At the HISS level, the boron–vacancy pair in carbon (C) in Fd-3m, No. 227 (total magnetic moment 0 μB for q = +1 and 1 μB for q = 0) shows a ΔQ in the one-dimensional configuration coordinate diagram (+1/0) of 0.33 amu^½ Å and a maximum ionic displacement between the +1 and 0 charge states of 0.04 angstrom. At the HSE06 on r2SCAN geometries level, S-doped GaSb (F-43m, 6.25% of Sb sites substituted, 1.1×10²¹ cm⁻³) (periodically arranged neutral impurities, cell dimensions from r2SCAN+rVV10 for the undoped crystal, no spin-orbit interaction) (remark: not checked against measurements) shows an energy shift of the top of the valence band on doping, with the cores of the host atoms lined up of -0.148 eV, a Bloch character retained by the valence band edge of 91 %, a proportion of the VBM wavefunction residing on S of 1.8 %, a shift of the conduction band minimum on doping, referenced to the host atomic cores of -0.520 eV, a remaining spectral weight at the bottom of the conduction band of 79 % and a percentage contribution of sulfur to the conduction band minimum (CBM) of 4.8 %. At the rev-vdW-DF2 level, an ordered monolayer of the phosphonic acid C6H6F9O3P (R-PO(OH)2 → RPO3H* + H*, R = 1H,1H,2H,2H-perfluorohexyl, H* on a surface anion) on pristine m-HfO2(001) (1.9 molecules per square nanometre, with 1 in the computational cell) (remark: this kind of calculation missed its lab check; such changes were mostly too negative; the surface may rebuild to a lower form; protons moved, so the layer isn't quite the equation's product; includes a rearrangement of the surface) shows a work function change upon coating (vacuum level shift, no band bending) of -1.04 eV. At the RPBE//rev-vdW-DF2 level, O2* → 2 O* on MeCp-precovered Ir(211) (1.6 MeCp nm⁻²) (surface cell area 1.82 nm²) (remark: no saddle was found on the path; the clean surface's value is doubtful; the clean surface's cell may differ in width) shows a highest energy along the proposed pathway minus the clean-surface value, both relative to the gas phase of -0.06 eV. According to PBE0-D3(BJ)//ωB97X-D3(BJ), the gas-phase dissociative electron attachment e⁻ + Sn(Me-amd)2 → Sn(Me-amd) + Me-amd⁻ (Me-amd: N,N'-dimethylacetamidinato) (remark: not checked against measurements) has a thermochemical threshold at 0 K of 1.40 eV. At the DFT-r2SCAN level, phosphorus on the indium site complexed with a cadmium-for-indium substitution in cubic indium(III) phosphide in F-43m, No. 216 (charge state +1) shows a q_Bader(P) for one atom 1.3 Å from the defect center of -0.52 e, a q_Bader(P) for one atom 2.1 Å from the defect center of 0.07 e, a q_Bader(P) averaged over 2 atoms 3.0 Å from the defect center of -0.55 e, a q_Bader(P) averaged over 2 atoms 3.3 Å from the defect center of -0.81 e, a q_Bader(In) averaged over 2 atoms 3.5 Å from the defect center of 0.82 e and a q_Bader(In) averaged over 2 atoms 3.6 Å from the defect center of 0.82 e. At the DFT-r2SCAN level, an O atom (bonded to 2 In and 2 Zn; 3.34 Å from the defect) at an O vacancy holding two H (charge 0; as two H on metals; the missing O was bonded to 2 In and 2 Zn; nearest metals In at 2.1 Å, Zn at 2.3 Å, In at 2.4 Å, Zn at 2.6 Å and Zn at 3.7 Å) in amorphous 5:1:3 indium-gallium-zinc oxide (remark: not checked against measurements; a learned potential made the glass; with the core hole its sign may differ) shows an initial-state contribution to the O 1s binding energy shift from the average over O atoms in the defect-free film of 0.48 eV and an initial-state oxygen 1s core-electron binding energy minus that of the same atom without the defect of 0.06 eV. According to LAK on r2SCAN geometries, an O atom (bonded to 3 In; 3.71 Å from the defect) at interstitial H (charge -1; as a hydroxyl; nearest metals Zn at 2.4 Å, Zn at 2.7 Å, In at 2.7 Å, In at 2.9 Å and In at 2.9 Å) in amorphous 3:1:1 indium-gallium-zinc oxide (remark: such values missed their lab check; a learned potential made the glass; metals trap two of the electrons, and in HSE06 such forms are almost never as stable as charge +1; includes a lasting rearrangement of the glass) has a C_Q(¹⁷O) of 5.72 MHz. At the DFT-r2SCAN level, Si on one Ru site paired with F displaced from the center of a second, vacant Ru site in ruthenium metal (Ru) in P6_3/mmc, No. 194 (96-site supercell, pair separation 3.23 Å, lattice-site separation 2.65 Å, no common host neighbors, F coordinated by 3 Ru) shows a minimum F-Ru distance of 2.16 angstrom and a F off-site displacement of 0.69 angstrom. According to rev-vdW-DF2 on r2SCAN+rVV10 geometries, one Kr atom in non-crystalline La2Si2O7 (single-cell bottleneck, center-to-nearest-atom distance 1.98 Å in the pristine glass, closest approach 2.78 Å between Kr and O) (remark: not checked against measurements; a learned potential made the glass; bonds of the glass change; the gas only turns or shifts at the saddle; a lower path may be missing; counted from a lower form of the glass) has an activation energy for diffusion, from the most stable site to the top of the easiest path through the glass of 2.87 eV. According to PBEsol on r2SCAN geometries, Ir interstitial in a-Ga2O3 (+2 charge state, Fermi level at the middle of the gap, averaged over supercells using the most stable site in each) (remark: not checked against measurements; a learned potential made the glass; charge or spin leaves the guest in some cells; the glass settled further in some cells) has a heat of solution relative to bulk Ir of 1.38 eV and an E_sol (ref. free Ir atom) of -6.99 eV. According to r2SCAN+rVV10, Pca2₁ Hf0.5Zr0.5O2 with 3.12% Mg on cation sites, compensated by vacancies on 1.56% of O sites (polar-phase (001) in-plane lattice, ε∥ = +1%, this phase in its lowest-energy epitaxial orientation, single quasirandom Zr16Hf15MgO63 supercell) (remark: not checked against measurements) has a smallest pseudocubic lattice constant of 5.015 angstrom, an intermediate edge length of the pseudocubic cell of 5.088 angstrom and a longest pseudocubic lattice parameter of 5.294 angstrom. At the binary-encounter-Bethe (BEB) theory on G0W0 levels//ωB97X-D3(BJ) level, gaseous SiH(vinyl) (name: hydrido(vinyl)silicon) (remark: this method missed its lab check) shows a peak total electron-impact ionisation cross-section of 9.61 Å². At the r2SCAN on r2SCAN+rVV10 geometries level, a B atom (in BCl2; bonded to 2 Cl, and to O of the surface) of reacted BCl3 (split into BCl2HO (with OH from the slab, with no bond to the surface) and Cl (on Ge)) on OH/H-terminated Ge(100)-(2×1) (one of each per dimer, all OH on the same side of the dimer row) (surface coverage 0.78 nm⁻²) (remark: other products may be lower) shows a Bader effective charge of boron in the ground state of 2.18 e. At the HSE06-D3(BJ)//r2SCAN+rVV10 level, the reaction Sc* + 3 F* + HCOOH(g) → Sc vacancy + ScF2(HCOO)(g) + HF(g) at a top Sc atom (originally bonded to 6 F) on sixfold-coordinated site on ScF3(100) (1.62 nm² surface cell) (remark: r2SCAN+rVV10 missed its lab check on which materials etch; includes a rearrangement of the surface; the vacancy's form may be peculiar to r2SCAN+rVV10) shows an energy change of the overall reaction per etched atom of 4.70 eV. At the LAK on r2SCAN geometries level, an O atom (of a hydroxyl; neighbours Ga at 1.85 Å (which has 4 O), Zn at 1.97 Å (4 O); H at 0.971 Å; 0.97 Å from the defect) at interstitial H (charge +1; as a hydroxyl; nearest metals Ga at 2.4 Å, Zn at 2.6 Å, Ga at 2.7 Å, Zn at 2.9 Å and Ga at 3.1 Å) in amorphous ternary oxide containing gallium and zinc in a mole ratio of 1 to 1 (remark: such values missed their lab check; a learned potential made the glass) shows a C_Q(¹⁷O) of 6.74 MHz and an electric field gradient asymmetry parameter of 0.89.